Simulation summary

hybrid DFT (HSE06) run on PbCuF4 in C2/m, (010) surface, 11.5 Å film finished: ionization potential (IP) = 8.68 eV